Within r²SCAN+rVV10, monoclinic P21/c Hf₀.₅Zr₀.₅O₂ doped with 6.25% Ge on the cation sites (epitaxial constraint: polar phase (001), biaxial strain +3%, orientation of lowest energy for this phase, 1 SQS, Hf₁₅Zr₁₅Ge₂O₆₄) is found to have a mean Born effective charge of Ge of 4.37 e, a mean Born effective charge of Hf of 5.13 e, a mean Born effective charge of Zr of 5.23 e and a mean Born effective charge of O of -2.57 e.
Within r²SCAN+rVV10, the tetragonal polymorph of ZrO₂ (P42/nmc) with germanium replacing 6.25% of the host cations (epitaxial constraint: polar phase (111), biaxial strain 0%, orientation of lowest energy for this phase, 1 SQS, Zr₃₀Ge₂O₆₄) is found to have a mean Born effective charge of Ge of 3.88 e, a mean Born effective charge of Zr of 5.42 e and a mean Born effective charge of O of -2.66 e.
Within r²SCAN+rVV10, polar o-Hf₀.₂₅Zr₀.₇₅O₂ with 3.12% of the cations replaced by Ge (σ = 0, single SQS configuration, Zr₂₄Hf₇GeO₆₄) is found to have a mean Born effective charge of Ge of 4.45 e, a mean Born effective charge of Zr of 5.35 e, a mean Born effective charge of Hf of 5.27 e and a mean Born effective charge of O of -2.65 e.
monoclinic P21/c ZrO₂ doped with 12.5% Ge on the cation sites (σ = 0, single SQS configuration, Zr₂₈Ge₄O₆₄) was studied in r²SCAN+rVV10 (remark: the monoclinic phase is strongly distorted), where its mean Born effective charge of Ge equals 4.17 e, its mean Born effective charge of Zr equals 5.28 e and its mean Born effective charge of O equals -2.57 e.